DFT results

| formula | case | functional | net spin moment of the cell [μB] | largest spin moment on one atom [μB] | largest orbital moment on one atom, in size [μB] |
|---|---|---|---|---|---|
| 3R-YCuO2 | Mn(Cu), 1 in 7 | PBEsol+SOC | 3.999 | 3.802 | 0.001 |